formula, space group, theory, rms electron velocity at the Fermi level [10⁵ m/s], a-axis plasma frequency [eV], unscreened plasma frequency along b [eV], plasma frequency for light polarized along c [eV]
lanthanum aluminum germanide (LaAlGe), #109, r2SCAN, 4.14, 1.47, 1.47, 1.18